## CsKFe2VO5(PO4) (space group C2/m)
r²SCAN+U results
density: 3.63 g/cm³